r2SCAN meta-GGA predicts that a neutral vacancy on the P sublattice in Al5 N4 P1 (I-4m2) (50 atoms per supercell) has an average outward movement of the atoms coordinating the defect site of -0.151 Å and a greatest distance moved by any host atom of 0.313 Å. r2SCAN meta-GGA gives neutral Te on the Y site (next to 3 Se and 3 Te) in Se3 Te4 Y8 Zn1 (R-3m) (32 atoms per supercell) an average outward movement of the atoms coordinating the defect site of 0.320 Å and a greatest distance moved by any host atom of 0.654 Å. r2SCAN meta-GGA predicts that neutral Co on the Si site (next to 7 Co and 3 Ni) in Co3 Ni1 Si2 (Pmn2_1) (24 atoms per supercell) has an average outward movement of the atoms coordinating the defect site of 0.014 Å and a greatest distance moved by any host atom of 0.058 Å. r2SCAN meta-GGA gives a neutral vacancy on the Mo sublattice in Al1 Mo1 N1 Ti1 (P-3m1) (32 atoms per supercell) an average outward movement of the atoms coordinating the defect site of -0.062 Å and a greatest distance moved by any host atom of 0.167 Å. r2SCAN meta-GGA gives a neutral vacancy on the S sublattice (site 4 of 7) in Cd5 S7 Zn2 (Cm) (28 atoms per supercell) an average outward movement of the atoms coordinating the defect site of -0.333 Å and a greatest distance moved by any host atom of 0.627 Å. HSE06 hybrid DFT gives a neutral S vacancy (site 6 of 6) in Cd8S6SeTe (R3m) (48-atom cell) an average outward movement of the atoms coordinating the defect site of -0.221 Å and a greatest distance moved by any host atom of 0.683 Å. DFT (PBEsol) predicts that a neutral vacancy on the In sublattice in ordered In0.5Al0.5Se (Cc) (32 atoms per supercell) has an average outward movement of the atoms coordinating the defect site of -0.052 Å and a greatest distance moved by any host atom of 0.287 Å. DFT (PBEsol) predicts that a neutral vacancy on the O sublattice in Gd1 Ni2 O4 (I4_1/a) (28 atoms per supercell) has an average outward movement of the atoms coordinating the defect site of -0.019 Å and a greatest distance moved by any host atom of 0.202 Å.